First-principles data

At the DFT (r2SCAN) level, hcp MoH shows a mass per unit volume of 9.24 g/cc, a signed distance to the hull of all other phases (positive above) of 6 meV/atom and a total DOS at the Fermi energy of 0.36 per eV per atom.
At the DFT (r2SCAN) level, tetragonal KLi2In3As4 [I-4m2] shows a mass per unit volume of 4.54 g/cc and a crystal binding energy relative to isolated atoms of 2.83 eV per atom.
At the DFT (r2SCAN) level, hexagonal CeNiP [P63/mmc] shows a mass per unit volume of 7.08 g/cc, a crystal binding energy relative to isolated atoms of 5.28 eV per atom and a total DOS at the Fermi energy of 0.80 per eV per atom.
At the DFT (r2SCAN) level, monoclinic SrCdZnP2 [P21/m] shows a mass per unit volume of 4.89 g/cc, a signed distance to the hull of all other phases (positive above) of 15 meV/atom and a crystal binding energy relative to isolated atoms of 3.00 eV per atom.
According to rev-vdW-DF2, monoclinic K2(NH3)H2 [Cm] has a mass per unit volume of 1.30 g/cc and a signed distance to the hull of all other phases (positive above) of 31 meV/atom.
At the DFT (r2SCAN) level, rhombohedral LaMgNi3Cu [R3m] shows a mass per unit volume of 7.40 g/cc, a signed distance to the hull of all other phases (positive above) of -6 meV/atom, a crystal binding energy relative to isolated atoms of 4.15 eV per atom and a total DOS at the Fermi energy of 0.28 per eV per atom.
According to DFT-PBE, CsCl-type ZrPd has a mass per unit volume of 8.71 g/cc, a signed distance to the hull of all other phases (positive above) of 70 meV/atom, a crystal binding energy relative to isolated atoms of 5.54 eV per atom and a total DOS at the Fermi energy of 1.20 per eV per atom.
According to DFT (r2SCAN), monoclinic Y3ONSe2 [C2/m] has a mass per unit volume of 5.19 g/cc, a signed distance to the hull of all other phases (positive above) of 2 meV/atom and a crystal binding energy relative to isolated atoms of 6.16 eV per atom.
At the r2SCAN+rVV10 level, trigonal SrMg2Cl6 [P-31m] shows a mass per unit volume of 2.59 g/cc, a signed distance to the hull of all other phases (positive above) of 18 meV/atom and a crystal binding energy relative to isolated atoms of 3.94 eV per atom.
At the r2SCAN+rVV10 level, cubic LaZrN2 [Fd-3m] shows a mass per unit volume of 7.34 g/cc, a signed distance to the hull of all other phases (positive above) of 27 meV/atom, a crystal binding energy relative to isolated atoms of 6.76 eV per atom and a total DOS at the Fermi energy of 0.20 per eV per atom.
At the r2SCAN+rVV10 level, hexagonal MgAl2P2 [P63/mmc] shows a mass per unit volume of 2.41 g/cc, a signed distance to the hull of all other phases (positive above) of 101 meV/atom and a crystal binding energy relative to isolated atoms of 3.85 eV per atom.
According to DFT (r2SCAN), orthorhombic AuF [Cmcm] has a mass per unit volume of 11.76 g/cc, a crystal binding energy relative to isolated atoms of 2.83 eV per atom and a total DOS at the Fermi energy of 0.264 per eV per atom.
At the r2SCAN+rVV10 level, orthorhombic Li5Sn6 [Immm] shows a mass per unit volume of 5.45 g/cc, a signed distance to the hull of all other phases (positive above) of 27 meV/atom, a crystal binding energy relative to isolated atoms of 2.91 eV per atom and a total DOS at the Fermi energy of 0.34 per eV per atom.
At the r2SCAN+rVV10 level, PbBrF [R-3m] shows a mass per unit volume of 6.56 g/cc and a crystal binding energy relative to isolated atoms of 3.59 eV per atom.
According to DFT-PBEsol, hexagonal BaPd3Zn2 [P6/mmm] has a mass per unit volume of 8.83 g/cc and a total DOS at the Fermi energy of 0.29 per eV per atom.
According to DFT (r2SCAN), Rb3GeO3 [C2/m] has a mass per unit volume of 4.32 g/cc, a signed distance to the hull of all other phases (positive above) of 20 meV/atom and a crystal binding energy relative to isolated atoms of 3.78 eV per atom.
According to r2SCAN+rVV10, monoclinic Li2ZrO3 [C2/m] has a mass per unit volume of 4.16 g/cc and a crystal binding energy relative to isolated atoms of 5.92 eV per atom. As measured, Li2ZrO3 (C2/c) has a density of 4.15 g/cm³.
At the r2SCAN+D4 level, 1T-ZrS2 shows a mass per unit volume of 3.71 g/cc and a signed distance to the hull of all other phases (positive above) of -57 meV/atom. In experiments on it, the density is 3.87 g/cm³ (hexagonal).
According to DFT (r2SCAN), hexagonal ScMoC2 [P63/mmc] has a mass per unit volume of 6.18 g/cc, a crystal binding energy relative to isolated atoms of 6.68 eV per atom and a total DOS at the Fermi energy of 0.699 per eV per atom.
At the r2SCAN+rVV10 level, rhombohedral ScInSi2Se6 [R3] shows a mass per unit volume of 4.64 g/cc, a signed distance to the hull of all other phases (positive above) of 7 meV/atom and a crystal binding energy relative to isolated atoms of 4.18 eV per atom.
At the DFT (r2SCAN) level, cubic PtSnSe [P213] shows a mass per unit volume of 10.34 g/cc, a signed distance to the hull of all other phases (positive above) of 7 meV/atom and a crystal binding energy relative to isolated atoms of 4.46 eV per atom.
At the DFT-PBEsol level, tetragonal CsIr2As2 [I4/mmm] shows a mass per unit volume of 9.52 g/cc and a total DOS at the Fermi energy of 0.27 per eV per atom.
At the DFT (r2SCAN) level, tetragonal SrHg3Ge [P4/mmm] shows a mass per unit volume of 9.82 g/cc, a crystal binding energy relative to isolated atoms of 1.74 eV per atom and a total DOS at the Fermi energy of 0.29 per eV per atom.
According to DFT (r2SCAN), tetragonal GeO2 [I-42d] has a mass per unit volume of 3.62 g/cc, a signed distance to the hull of all other phases (positive above) of 73 meV/atom and a crystal binding energy relative to isolated atoms of 4.93 eV per atom. In experiments on GeO2 (amorphous), the density is 3600 kg/m³. In experiments on GeO2 (phase not stated), the cohesive energy is 5.01 eV per atom (heats of formation).
According to DFT (r2SCAN), rhombohedral Li2PdH [R-3m] has a mass per unit volume of 4.65 g/cc, a signed distance to the hull of all other phases (positive above) of 25 meV/atom, a crystal binding energy relative to isolated atoms of 2.81 eV per atom and a total DOS at the Fermi energy of 0.14 per eV per atom.
At the r2SCAN+rVV10 level, tetragonal Rb2PdI2Br4 [I4/mmm] shows a mass per unit volume of 4.70 g/cc, a signed distance to the hull of all other phases (positive above) of 6 meV/atom and a crystal binding energy relative to isolated atoms of 2.72 eV per atom.
According to DFT (r2SCAN), monoclinic La2C2Cl [C2/m] has a mass per unit volume of 5.31 g/cc, a crystal binding energy relative to isolated atoms of 6.02 eV per atom and a total DOS at the Fermi energy of 0.347 per eV per atom.
According to DFT-PBEsol, orthorhombic Na5AgTe3 [Imm2] has a mass per unit volume of 3.76 g/cc.
According to DFT (r2SCAN), orthorhombic Ag2GeO3 [P212121] has a mass per unit volume of 6.50 g/cc, a signed distance to the hull of all other phases (positive above) of 15 meV/atom and a crystal binding energy relative to isolated atoms of 4.00 eV per atom.
At the r2SCAN+rVV10 level, GeS2-II shows a mass per unit volume of 3.25 g/cc, a signed distance to the hull of all other phases (positive above) of -118 meV/atom and a crystal binding energy relative to isolated atoms of 3.80 eV per atom. As measured, GeS2 (phase not stated) has a density of 3.01 g/cm³ and a cohesive energy of 3.63 eV per atom (heats of formation).
According to r2SCAN+rVV10, hexagonal LiNiN [P-6m2] has a mass per unit volume of 3.55 g/cc, a crystal binding energy relative to isolated atoms of 3.85 eV per atom and a total DOS at the Fermi energy of 0.41 per eV per atom.
At the r2SCAN+rVV10 level, orthorhombic SrMgGe [Pnma] shows a mass per unit volume of 4.01 g/cc, a signed distance to the hull of all other phases (positive above) of 9 meV/atom and a crystal binding energy relative to isolated atoms of 3.25 eV per atom.